Computed values

| formula | space group | case | theory | remark | result |
|---|---|---|---|---|---|
| Sr3HfSn2S9 | Cmmm | - | PET-OMat-S (machine-learned potential) | without LO-TO splitting | highest Γ-point phonon frequency 409 cm-1 |
| ordered Mg0.4Zn0.6O | Cm | +0.5% uniaxial deformation along [100] | rigid-ion Morse (force field) | - | cell volume per atom 11.9 Å3/atom |
| ScInO3 | R3c | (0001) in-plane biaxial strain of +2.4% | DFT (PBEsol) | doubtful | ΔE vs. the undeformed cell 13.63 meV per atom |
| ordered Ga0.5Al0.5 | C2/m | - | r2SCAN meta-GGA | - | smallest first-neighbour distance of aluminum 2.799 angstrom; distance from aluminum to the furthest atom in its first coordination sphere 2.981 angstrom |